Simulation summary

rev-vdW-DF2 run on single Mo adatom on monolayer MoS2 under 3% of biaxial tension (remark: the same calculation in r2SCAN+rVV10 missed its lab check on metal adatoms) finished: adsorption energy from the free atom (negative if bound) = -3.405 eV
PBEsol run on single adatom of Mo on the Rh(111) substrate capped with one pseudomorphic Ir layer (remark: the same calculation in r2SCAN+rVV10 missed its lab check on metal adatoms; the added element's arrangement is assumed) finished: adsorption energy from the free atom (negative if bound) = -5.894 eV
RPBE run on single adatom of W on the Mo(110) substrate capped with one pseudomorphic Ag layer (remark: the same calculation in r2SCAN+rVV10 missed its lab check on metal adatoms; the clean slab's structure differs between functionals; the added element's arrangement is assumed) finished: adsorption energy from the free atom (negative if bound) = -2.195 eV
RPBE run on isolated Ru adatom on Ru(0001) with in-surface Ir at a concentration of 1/4 ML (remark: the same calculation in r2SCAN+rVV10 missed its lab check on metal adatoms; functionals disagree on its spin; the added element's arrangement is assumed) finished: adsorption energy from the free atom (negative if bound) = -4.644 eV
RPBE run on single Mo adatom on Cu(100) with 0.25 ML Mg substituted into the top layer (remark: the same calculation in r2SCAN+rVV10 missed its lab check on metal adatoms; the adatom is metastable, as it's lower once it enters or rearranges the surface; the added element's arrangement is assumed) finished: adsorption energy from the free atom (negative if bound) = -2.115 eV
r2SCAN+rVV10 run on a single Ru adatom on Ta(110) under 1.5% of biaxial tension (remark: this method missed its lab check on metal adatoms) finished: adsorption energy from the free atom (negative if bound) = -6.914 eV
RPBE run on single Cu adatom on W(110) with 0.25 ML Ag substituted into the top layer (remark: the same calculation in r2SCAN+rVV10 missed its lab check on metal adatoms; the added element's arrangement is assumed) finished: adsorption energy from the free atom (negative if bound) = -3.166 eV
r2SCAN+rVV10 run on a single Cu adatom on Ni(100) (remark: this method missed its lab check on metal adatoms) finished: adsorption energy from the free atom (negative if bound) = -3.733 eV
PBEsol run on a single Cu adatom on Ir(111) under 3% of biaxial compression (remark: the same calculation in r2SCAN+rVV10 missed its lab check on metal adatoms) finished: adsorption energy from the free atom (negative if bound) = -3.484 eV
r2SCAN+rVV10 run on single Ge adatom on bare Ge(100), with buckled dimers (p(2×2)) (remark: not checked against measurements) finished: adsorption energy from the free atom (negative if bound) = -3.444 eV
r2SCAN+rVV10 run on individual Cu adatom on monolayer graphene (remark: this method missed its lab check on metal adatoms) finished: adsorption energy from the free atom (negative if bound) = -0.622 eV